Computed values

gas-phase dissociation Nb(NtBu)Cl → NbCl + NtBu; CCSD(T)//ωB97X-D3(BJ) (remark: not checked against measurements; a large triples correction); bond dissociation energy at 0 K 5.76 eV
gas-phase dissociation YCl2(OSiMe3) → YCl2 + OSiMe3; ωB97M-V//ωB97X-D3(BJ) (remark: not checked against measurements); bond dissociation energy at 0 K 5.84 eV